crystal; system; functional; remark; result
adsorbate-free Pd(111); "Cl atom (in ClMoO2; bonded to Mo, and to Pd of the surface) of the adsorbed product of the step MoO2Cl2 → MoO2Cl* + Cl*, coverage 0.95 per nm²"; r2SCAN+rVV10; the product may have lower forms; "d_Cl-Mo 2.32 Å; adsorbate–surface Cl–Pd bond length 2.60 Å; vertical position with respect to the top non-H surface atom prior to adsorption 2.6 Å"
pristine CoSi2(111) terminated by a complete Si–Co–Si triple layer; "Cl atom (in Cl3Mo; bonded to Mo, and to Si of the surface; one of 3 alike) of reacted MoCl5 (split into Cl3Mo (on Co and Si), Cl (on Co and Si) and Cl (on Si)), coverage 0.91 per nm²"; r2SCAN+rVV10; other products may be lower; "d_Cl-Mo 2.70 Å; adsorbate–surface Cl–Si bond length 2.19 Å; vertical position with respect to the top non-H surface atom prior to adsorption 2.3 Å"
low-cristobalite SiO2 (101) facet terminated by single silanols at 4.9/nm²; "Cl atom (in C2H5Cl3Mo; bonded to Mo; one of 2 alike) of the adsorbed product of the step O-MoCl4* + BEt3 → O-MoEtCl3* + BEt2Cl (earlier: MoCl5 binds at O-H and loses Cl as HCl), coverage 0.61 per nm²"; r2SCAN+rVV10; the product may have lower forms; "d_Cl-Mo 2.31 Å; vertical position with respect to the top non-H surface atom prior to adsorption 1.9 Å"
Si0.5Ge0.5(100)-(2×1), with one H on each dimer atom; "Cl atom (in Cl2HMoO; bonded to Mo; one of 2 alike) of reacted MoO2Cl2 (split into Cl2HMoO (with H from the slab, on Ge) and O (on Si)), coverage 0.82 per nm²"; r2SCAN+rVV10; "one random arrangement of the alloy; other products may be lower"; "d_Cl-Mo 2.27 Å; vertical position with respect to the top non-H surface atom prior to adsorption 3.5 Å"
amorphous HfO2 bearing 6.7 OH groups per square nanometer; "Cl atom (bonded to Mo; one of 2 alike) of intact adsorbed MoOCl4, coverage 0.84 per nm²"; r2SCAN+rVV10; "one small patch, and a learned potential made the glass; at best metastable, as a reacted form is lower; a bond of the surface opens"; "d_Cl-Mo 2.30 Å; vertical position with respect to the top non-H surface atom prior to adsorption 2.0 Å"
adsorbate-free Mo(110); "Cl atom (in Cl2Mo; bonded to Mo, and to 2 Mo of the surface) of the adsorbed product of the step MoCl3* → MoCl2* + Cl* (earlier: MoCl5 dissociates at its bond to Cl, then the fragment gives Cl to the face), coverage 0.89 per nm²"; r2SCAN+rVV10; the product may have lower forms; "d_Cl-Mo 2.45 Å; shortest adsorbate–surface Cl–Mo distance 2.57 Å; longest adsorbate–surface Cl–Mo bond 2.69 Å; vertical position with respect to the top non-H surface atom prior to adsorption 2.3 Å"
clean TiN(100); Cl atom (bonded to Mo) of intact adsorbed MoCl5, coverage 0.86 per nm²; r2SCAN+rVV10; may be in another magnetic state; "d_Cl-Mo 2.34 Å; vertical position with respect to the top non-H surface atom prior to adsorption 4.6 Å"
bare Ru(0001); "Cl atom (bonded to Mo, and to 2 Ru of the surface; one of 2 alike) of intact adsorbed MoCl5, coverage 0.99 per nm²"; r2SCAN+rVV10; -; "d_Cl-Mo 2.59 Å; shortest adsorbate–surface Cl–Ru distance 2.47 Å; longest adsorbate–surface Cl–Ru bond 2.55 Å; vertical position with respect to the top non-H surface atom prior to adsorption 2.1 Å"
(10-10)-oriented AlN whose outermost Al atoms each carry one NH2 and whose outermost N atoms each carry one H; "Cl atom (in ClMoO2; bonded to Mo) of the adsorbed product of the step N-H* + MoO2Cl2 → N-MoO2Cl* + HCl, coverage 1.08 per nm²"; r2SCAN+rVV10; the product may have lower forms; "d_Cl-Mo 2.38 Å; vertical position with respect to the top non-H surface atom prior to adsorption 1.9 Å"
adsorbate-free Cu(111); Cl atom (bonded to Mo, and to 2 Cu of the surface) of intact adsorbed MoO2Cl2, coverage 1.14 per nm²; r2SCAN+rVV10; "partly dissociated, with a bond stretched by over 18%; at best metastable, as a reacted form is lower"; "d_Cl-Mo 2.80 Å; shortest adsorbate–surface Cl–Cu distance 2.35 Å; longest adsorbate–surface Cl–Cu bond 2.41 Å; vertical position with respect to the top non-H surface atom prior to adsorption 2.1 Å"
adsorbate-free Co(0001); "Cl atom (bonded to Mo, and to 3 Co of the surface; one of 2 alike) of intact adsorbed MoCl5, coverage 1.19 per nm²"; r2SCAN+rVV10; at best metastable, as a reacted form is lower; "d_Cl-Mo 2.52 Å; shortest adsorbate–surface Cl–Co distance 2.40 Å; longest adsorbate–surface Cl–Co bond 2.57 Å; vertical position with respect to the top non-H surface atom prior to adsorption 2.1 Å"
bare W(110); "Cl atom (in Cl3MoO; bonded to Mo, and to W of the surface) of the adsorbed product of the step MoOCl4 → MoOCl3* + Cl*, coverage 0.88 per nm²"; r2SCAN+rVV10; "not fully relaxed in its magnetic state; the product may have lower forms"; "d_Cl-Mo 2.52 Å; adsorbate–surface Cl–W bond length 2.53 Å; vertical position with respect to the top non-H surface atom prior to adsorption 2.6 Å"
hydroxyl-terminated bixbyite In2O3(111) with 3.4 bridging OH groups per square nanometer; "Cl atom (in ClMoO2; bonded to Mo) of the adsorbed product of the step O-H* + MoO2Cl2 → O-MoO2Cl* + HCl, coverage 0.56 per nm²"; r2SCAN+rVV10; the product may have lower forms; "d_Cl-Mo 2.26 Å; vertical position with respect to the top non-H surface atom prior to adsorption 3.6 Å"
fully H-covered Si(111) (one terminal H per top Si); "Cl atom (in ClMoO2; bonded to Mo) of the adsorbed product of the step Si-H* + MoO2Cl2 → Si-MoO2Cl* + HCl, coverage 0.87 per nm²"; r2SCAN+rVV10; the product may have lower forms; "d_Cl-Mo 2.26 Å; vertical position with respect to the top non-H surface atom prior to adsorption 3.5 Å"
clean RuAl(110); "Cl atom (bonded to Mo, and to 2 Ru of the surface; one of 2 alike) of intact adsorbed MoOCl4, coverage 1.00 per nm²"; r2SCAN+rVV10; at best metastable, as a reacted form is lower; "d_Cl-Mo 2.65 Å; adsorbate–surface Cl–Ru bond length 2.49 Å; vertical position with respect to the top non-H surface atom prior to adsorption 2.2 Å"